GGA-PBE run on ZnSc2S4, nanosheet, using the ZnAl2S4 cell parameters (remark: doubtful) finished: E_vac − EF = 6.78 eV
HSE run on TiVS4, nanosheet (remark: doubtful: this k-mesh is coarse for a metal) finished: E_vac − EF = 5.91 eV